DFT results

Crystal; Symmetry; Functional; Result
monoclinic Cu2CdGeTe3Se; Cm; r2SCAN+rVV10; "mean phonon frequency 128 cm-1; Debye temperature of the mean phonon frequency 246 K; widest phonon gap 21 cm-1; zero point energy 23.8 meV/atom; isochoric specific heat at 298 K 0.248 J/(g K)"
MnAlIrO6; P-31c; r2SCAN+U; "mean phonon frequency 414 cm-1; Debye temperature of the mean phonon frequency 795 K; widest phonon gap 0 cm-1; zero point energy 77.0 meV/atom; isochoric specific heat at 298 K 0.432 J/(g K)"
orthorhombic ZnCoSnO4; Imma; r2SCAN+U; "mean phonon frequency (Zn) 178 cm-1; mean phonon frequency (Co) 217 cm-1; mean phonon frequency (Sn) 212 cm-1; mean phonon frequency (O) 451 cm-1"
monoclinic MgV2O2F8; C2/m; r2SCAN+rVV10; "mean phonon frequency (Mg) 332 cm-1; mean phonon frequency (V) 397 cm-1; mean phonon frequency (O) 445 cm-1; mean phonon frequency (F) 325 cm-1"
tetragonal HfTi2Pd4Sb4; I-42m; DFT (r2SCAN); "mean phonon frequency (Hf) 126 cm-1; mean phonon frequency (Ti) 212 cm-1; mean phonon frequency (Pd) 150 cm-1; mean phonon frequency (Sb) 138 cm-1"
tetragonal SrPd2Ge2; I4/mmm; DFT (r2SCAN); "mean phonon frequency (Sr) 112 cm-1; mean phonon frequency (Pd) 104 cm-1; mean phonon frequency (Ge) 153 cm-1"
AlVO4; C2/m; DFT (r2SCAN); "mean phonon frequency (Al) 417 cm-1; mean phonon frequency (V) 387 cm-1; mean phonon frequency (O) 484 cm-1"
monoclinic lithium orthotantalate; P2/c; DFT (r2SCAN); "mean phonon frequency (Li) 347 cm-1; mean phonon frequency (Ta) 178 cm-1; mean phonon frequency (O) 449 cm-1"
olivine MgNiSiO4; -; r2SCAN+U; "mean phonon frequency (Mg) 315 cm-1; mean phonon frequency (Ni) 227 cm-1; mean phonon frequency (Si) 588 cm-1; mean phonon frequency (O) 506 cm-1"
tetragonal TiFe4Si3; P4/mmm; DFT (r2SCAN); "mean phonon frequency (Ti) 313 cm-1; mean phonon frequency (Fe) 281 cm-1; mean phonon frequency (Si) 345 cm-1"
orthorhombic LaInS3; Pnma; DFT (r2SCAN); "mean phonon frequency (La) 98 cm-1; mean phonon frequency (In) 120 cm-1; mean phonon frequency (S) 221 cm-1"
tetragonal Zn2GeSiP4; I-4; DFT (r2SCAN); "mean phonon frequency (Zn) 156 cm-1; mean phonon frequency (Ge) 199 cm-1; mean phonon frequency (Si) 357 cm-1; mean phonon frequency (P) 317 cm-1"
rhombohedral CaBi2PdO6; R3; DFT (r2SCAN); "mean phonon frequency (Ca) 257 cm-1; mean phonon frequency (Bi) 93 cm-1; mean phonon frequency (Pd) 261 cm-1; mean phonon frequency (O) 377 cm-1"
Sr3Au2; R-3; DFT (r2SCAN); "mean phonon frequency (Sr) 92 cm-1; mean phonon frequency (Au) 52 cm-1"
PtInF6; P-1; DFT (r2SCAN); "mean phonon frequency (Pt) 159 cm-1; mean phonon frequency (In) 175 cm-1; mean phonon frequency (F) 301 cm-1"
kesterite Ag2ZnGeSe4; -; DFT (r2SCAN); "mean phonon frequency (Ag) 72 cm-1; mean phonon frequency (Zn) 140 cm-1; mean phonon frequency (Ge) 195 cm-1; mean phonon frequency (Se) 150 cm-1"
trigonal YAg2ScO4; P-3m1; DFT (r2SCAN); "mean phonon frequency (Ag) 102 cm-1; mean phonon frequency (Y) 199 cm-1; mean phonon frequency (Sc) 238 cm-1; mean phonon frequency (O) 419 cm-1"
hexagonal Ba3NiIr2O9; P6_3/mmc; r2SCAN+U; "mean phonon frequency (Ba) 96 cm-1; mean phonon frequency (Ni) 198 cm-1; mean phonon frequency (Ir) 186 cm-1; mean phonon frequency (O) 376 cm-1"
HgCdSe2; P3m1; r2SCAN+rVV10; "mean phonon frequency 112 cm-1; Debye temperature of the mean phonon frequency 215 K; widest phonon gap 14 cm-1; zero point energy 20.8 meV/atom; isochoric specific heat at 298 K 0.205 J/(g K)"
rhombohedral SrIn2SnO6; R-3; DFT (r2SCAN); "mean phonon frequency (Sr) 129 cm-1; mean phonon frequency (In) 175 cm-1; mean phonon frequency (Sn) 206 cm-1; mean phonon frequency (O) 425 cm-1"
rhombohedral CaAl2As2; R-3m; DFT (r2SCAN); "mean phonon frequency (Ca) 168 cm-1; mean phonon frequency (Al) 269 cm-1; mean phonon frequency (As) 159 cm-1"
monoclinic TiW; P2_1/m; DFT (r2SCAN); "mean phonon frequency (Ti) 211 cm-1; mean phonon frequency (W) 133 cm-1"
triclinic Zr(NH3)F4; P-1; r2SCAN+rVV10; "mean phonon frequency (Zr) 244 cm-1; mean phonon frequency (N) 599 cm-1; mean phonon frequency (H) 1737 cm-1; mean phonon frequency (F) 313 cm-1"
orthorhombic MgHgSe2; Pmn2_1; r2SCAN+rVV10; "mean phonon frequency (Mg) 246 cm-1; mean phonon frequency (Hg) 58 cm-1; mean phonon frequency (Se) 140 cm-1"
monoclinic Sr2NbN3; C2/c; DFT (r2SCAN); "mean phonon frequency (Sr) 129 cm-1; mean phonon frequency (Nb) 271 cm-1; mean phonon frequency (N) 434 cm-1"
rhombohedral calcium zirconate; R-3; DFT (r2SCAN); "mean phonon frequency (Ca) 227 cm-1; mean phonon frequency (Zr) 231 cm-1; mean phonon frequency (O) 413 cm-1"
trigonal SrZn2N2; P-3m1; DFT (r2SCAN); "mean phonon frequency (Sr) 151 cm-1; mean phonon frequency (Zn) 170 cm-1; mean phonon frequency (N) 412 cm-1"
rhombohedral YSiO; R-3m; DFT (r2SCAN); "mean phonon frequency (Y) 177 cm-1; mean phonon frequency (Si) 304 cm-1; mean phonon frequency (O) 394 cm-1"
cubic Pd3TlH; Pm-3m; DFT (r2SCAN); "mean phonon frequency (Pd) 120 cm-1; mean phonon frequency (Tl) 89 cm-1; mean phonon frequency (H) 414 cm-1"
orthorhombic Tm2ZnS4; Pnma; DFT (r2SCAN); "mean phonon frequency (Tm) 102 cm-1; mean phonon frequency (Zn) 147 cm-1; mean phonon frequency (S) 244 cm-1"
cubic CuZnCr4Se8; F-43m; DFT (r2SCAN); "mean phonon frequency (Cu) 135 cm-1; mean phonon frequency (Zn) 147 cm-1; mean phonon frequency (Cr) 214 cm-1; mean phonon frequency (Se) 159 cm-1"
orthorhombic dithorium oxide phosphate; Cmce; DFT (r2SCAN); "mean phonon frequency (Th) 131 cm-1; mean phonon frequency (P) 651 cm-1; mean phonon frequency (O) 459 cm-1"